Calculated properties

Formula & Space group & System & Functional & Result \\
\hline
RuCu & - & (11-20) film, about 8 Å thick & r²SCAN & workfunction 4.49 eV \\
Ta16V2N9 & Cm & far pair & PET-OMAD-S (machine-learned potential) & E(pair) − E(isolated defects) -0.043 eV \\
TaTi2O6 & P42/mnm & - & PBEsol+DMFT & long-time d-shell moment in the paramagnet (maximum over sites) 0.340 μ_B; maximum equal-time d-shell moment 1.234 μ_B; mass enhancement factor 1.578 \\
CeNi2Si2 & I4/mmm & (100) surface, 4.0 Å film & GGA-PBEsol & ⟨d$_{NN}$⟩ 2.342 Å; slab thickness between the outermost nuclei 2.362 Å; smallest interatomic separation 2.264 Å \\
TiGa$_3$O$_6$ & No. 146 & - & HSE & net magnetization 0.10 μB per atom \\
Au$_2$Cu$_3$InSn$_6$ & No. 164 & (10-10) slab, 11.2 Å thick & PET-OMat-S (machine-learned potential) & E$_{surf}$ 0.54 J m⁻² \\
NbWPd$_2$Si$_2$ & No. 11 & (010) slab, 3.7 Å thick & TM & near-Fermi-level density of states (DOS, window half-width ≈ 0.2 eV) 0.672 states/eV per atom \\
Ag$_2$Cu$_3$ & No. 166 & (10-11) slab, 9.4 Å thick & SCAN+rVV10 & workfunction 4.41 eV \\
Ca$_3$Ir$_2$B & No. 15 & - & MVS & calculated bandgap 0.00 eV \\
Sc$_3$Au$_4$ & No. 139 & - & PET-OMAD-S (machine-learned potential) & average volume per atom 18.7 A^3/atom \\
Zr$_6$CuGe$_2$ & No. 189 & - & vdW-DF2 & calculated bandgap 0.00 eV \\
HfTi$_4$N$_4$ & No. 87 & Pb$_{Ti}$, 1 out of 16 & GGA-PBEsol & substitution energy 7.74 eV \\